First-principles data

Within CCSD(T)//ωB97X-D3(BJ), the gas-phase dissociative electron attachment e⁻ + ReO2(OMe) → ReO2⁻ + OCH3 (remark: not checked against measurements; some of this molecule's thresholds have a large triples correction) is found to have a thermochemical threshold at 0 K of 2.42 eV.
the formation of the loosely bound complex ClCO⁻ and a free Cl atom by DEA to COCl2 in the gas phase was studied in PBE0-D3(BJ)//ωB97X-D3(BJ) (remark: not checked against measurements), where its thermochemical threshold at 0 K equals 0.28 eV.
the gas-phase dissociative ionization e⁻ + GeMe(OH) → GeMe⁺ + OH + 2 e⁻ was studied in B2GP-PLYP-D3(BJ)//ωB97X-D3(BJ) (remark: not checked against measurements), where its thermochemical threshold at 0 K equals 11.36 eV.
Within PBE0-D3(BJ)//ωB97X-D3(BJ), the reaction WF2Cl(g) + e⁻ → WFCl(g) + F⁻(g) (remark: not checked against measurements; a ground state's spin is unsure) is found to have a thermochemical threshold at 0 K of 2.45 eV.
the gas-phase ion-pair formation e⁻ + Hf(OMe)4(AsH3) → Hf(OMe)4⁻ + AsH3⁺ + e⁻ was studied in r2SCAN-D4//ωB97X-D3(BJ) (remark: not checked against measurements), where its thermochemical threshold at 0 K equals 10.40 eV.
Within PBE0-D3(BJ)//ωB97X-D3(BJ), the gas-phase dissociative ionization e⁻ + Re(NMe2) → Re + NMe2⁺ + 2 e⁻ (remark: not checked against measurements; a ground state's spin is unsure; the ion is taken intact, though it has a lower isomer) is found to have a thermochemical threshold at 0 K of 10.99 eV.
Within B2GP-PLYP-D3(BJ)//ωB97X-D3(BJ), the gas-phase dissociative ionization e⁻ + RuMeCl2 → RuCl2⁺ + CH3 + 2 e⁻ (remark: not checked against measurements) is found to have a thermochemical threshold at 0 K of 11.54 eV.
the gas-phase dissociative electron attachment e⁻ + TiCpF2 → TiCpF + F⁻ was studied in ωB97M-V//ωB97X-D3(BJ) (remark: not checked against measurements), where its thermochemical threshold at 0 K equals 2.77 eV.
Within PBE0-D3(BJ)//ωB97X-D3(BJ), the formation of the ZrH2⁺/F⁻ ion pair in electron collisions with free ZrH2F molecules (remark: not checked against measurements) is found to have a thermochemical threshold at 0 K of 10.55 eV.
Within B2GP-PLYP-D3(BJ)//ωB97X-D3(BJ), the formation of the CFClBr⁺/Br⁻ ion pair in electron collisions with free CFClBr2 molecules (remark: not checked against measurements) is found to have a thermochemical threshold at 0 K of 7.28 eV.
Within B2GP-PLYP-D3(BJ)//ωB97X-D3(BJ), the gas-phase dissociative ionization e⁻ + GaHEt2 → GaEt2⁺ + H + 2 e⁻ (remark: not checked against measurements) is found to have a thermochemical threshold at 0 K of 9.05 eV.
Within PBE0-D3(BJ)//ωB97X-D3(BJ), the gas-phase dissociative ionization e⁻ + CoCp(PH3) → CoCp⁺ + PH3 + 2 e⁻ (remark: not checked against measurements) is found to have a thermochemical threshold at 0 K of 8.25 eV.
the gas-phase dissociative ionization e⁻ + HfCpMe3 → HfCpMe2⁺ + CH3 + 2 e⁻ was studied in B2GP-PLYP-D3(BJ)//ωB97X-D3(BJ) (remark: not checked against measurements), where its thermochemical threshold at 0 K equals 9.28 eV.
Within PBE0-D3(BJ)//ωB97X-D3(BJ), the gas-phase dissociative electron attachment e⁻ + IrClBr → IrBr⁻ + Cl (remark: not checked against measurements; a ground state's spin is unsure) is found to have a thermochemical threshold at 0 K of 2.07 eV.
the gas-phase ion-pair formation e⁻ + VO2(OH) → VO(OH)⁺ + O⁻ + e⁻ was studied in ωB97M-V//ωB97X-D3(BJ) (remark: not checked against measurements; unsure, as CCSD(T) disagrees), where its thermochemical threshold at 0 K equals 11.95 eV.
Within B2GP-PLYP-D3(BJ)//ωB97X-D3(BJ), the gas-phase dissociative electron attachment e⁻ + BiH → Bi⁻ + H (remark: not checked against measurements) is found to have a thermochemical threshold at 0 K of 1.08 eV.
Within B2GP-PLYP-D3(BJ)//ωB97X-D3(BJ), the gas-phase dissociative electron attachment e⁻ + GaMe(OMe) → Ga(OMe) + CH3⁻ (remark: not checked against measurements) is found to have a thermochemical threshold at 0 K of 0.91 eV.
Within ωB97M-V//ωB97X-D3(BJ), the gas-phase dissociative electron attachment e⁻ + MgH(OH) → Mg(OH)⁻ + H (remark: not checked against measurements) is found to have a thermochemical threshold at 0 K of 1.89 eV.
Within ωB97M-V//ωB97X-D3(BJ), the gas-phase dissociative electron attachment e⁻ + Nb(O)Me3 → Nb(O)Me2⁻ + CH3 (remark: not checked against measurements; a ground state's spin is unsure) is found to have a thermochemical threshold at 0 K of 2.05 eV.
the gas-phase dissociative ionization e⁻ + SiMe3(SH) → SiMe3⁺ + SH + 2 e⁻ was studied in PBE0-D3(BJ)//ωB97X-D3(BJ) (remark: not checked against measurements), where its thermochemical threshold at 0 K equals 10.18 eV.
Within ωB97M-V//ωB97X-D3(BJ), the gas-phase dissociative electron attachment e⁻ + MoO2Cl(OEt) → MoOCl(OEt)⁻ + O (remark: not checked against measurements; unsure, as CCSD(T) disagrees) is found to have a thermochemical threshold at 0 K of 4.45 eV.
the gas-phase dissociative electron attachment e⁻ + AlHPh → AlPh⁻ + H was studied in B2GP-PLYP-D3(BJ)//ωB97X-D3(BJ) (remark: not checked against measurements), where its thermochemical threshold at 0 K equals 1.73 eV.
the fragmentation of gaseous Ti(SiH3)Cl3 into TiCl3 and SiH3⁻ upon electron capture was studied in CCSD(T)//ωB97X-D3(BJ) (remark: not checked against measurements; some of this molecule's thresholds have a large triples correction), where its thermochemical threshold at 0 K equals 0.44 eV.
electron-impact cracking of OsOCl3 gas to OsOCl2⁺ + Cl + 2e⁻ was studied in CCSD(T)//ωB97X-D3(BJ) (remark: not checked against measurements; some of this molecule's thresholds have a large triples correction), where its thermochemical threshold at 0 K equals 11.59 eV.
the gas-phase dissociative ionization e⁻ + Rh(O2CH)2 → Rh(O2CH)⁺ + O2CH + 2 e⁻ was studied in PBE0-D3(BJ)//ωB97X-D3(BJ) (remark: not checked against measurements), where its thermochemical threshold at 0 K equals 12.18 eV.
Within B2GP-PLYP-D3(BJ)//ωB97X-D3(BJ), the gas-phase dipolar dissociation e⁻ + In(SiH3) → In⁺ + SiH3⁻ + e⁻ (remark: not checked against measurements) is found to have a thermochemical threshold at 0 K of 6.56 eV.
electron-impact cracking of SiHCl gas to SiCl⁺ + H + 2e⁻ was studied in PBE0-D3(BJ)//ωB97X-D3(BJ) (remark: not checked against measurements), where its thermochemical threshold at 0 K equals 10.39 eV.
the gas-phase dissociative ionization e⁻ + Mo(cod)(CO)4 → Mo(cod)(CO)3⁺ + CO + 2 e⁻ (cod: 1,5-cyclooctadiene) was studied in B2GP-PLYP-D3(BJ)//ωB97X-D3(BJ) (remark: not checked against measurements), where its thermochemical threshold at 0 K equals 8.74 eV.
Within PBE0-D3(BJ)//ωB97X-D3(BJ), the gas-phase dissociative ionization e⁻ + MoO2(NH2)2 → MoO(NH2)2⁺ + O + 2 e⁻ (remark: not checked against measurements) is found to have a thermochemical threshold at 0 K of 13.54 eV.
Within CCSD(T)//ωB97X-D3(BJ), ZrCl⁻ formation through loss of neutral OH in DEA to gaseous ZrCl(OH) (remark: not checked against measurements; a ground state's spin is unsure) is found to have a thermochemical threshold at 0 K of 4.55 eV.
Within r2SCAN-D4//ωB97X-D3(BJ), the gas-phase dissociative ionization e⁻ + SiMe3(dmp) → SiMe3 + dmp⁺ (rearranged) + 2 e⁻ (dmp: 3-dimethylaminopropyl) (remark: not checked against measurements) is found to have a thermochemical threshold at 0 K of 8.60 eV.
electron-impact cracking of AlFCl2 gas to AlFCl⁺ + Cl + 2e⁻ was studied in CCSD(T)//ωB97X-D3(BJ) (remark: not checked against measurements), where its thermochemical threshold at 0 K equals 13.17 eV.